Within r2SCAN meta-GGA, Ge1 Na3 Ni1 Sr1 (space group No. 164) is found to have a density of 2.40 g/cm³, an energy above competing phases of 153 meV/atom, a cohesive energy of 2.38 eV/atom and a states at Fermi level of 0.57 per eV per atom.
Experiment gives Nb1 S2 (phase not stated) a density of 4.4 g/cm³ and a cohesive energy of 5.68 eV per atom. Nb1 S2 (space group No. 164) was studied in r2SCAN meta-GGA, where its density equals 4.27 g/cm³, its energy above competing phases equals 12 meV/atom, its cohesive energy equals 5.31 eV/atom and its states at Fermi level equals 0.39 per eV per atom.
Be2 C6 N6 Os1 (space group No. 1) was studied in r2SCAN+rVV10, where its density equals 3.17 g/cm³ and its cohesive energy equals 6.20 eV/atom.
Within r2SCAN meta-GGA, CuIn2P5 (space group I-4) is found to have a density of 4.42 g/cm³, an energy above competing phases of 80 meV/atom and a cohesive energy of 3.39 eV/atom.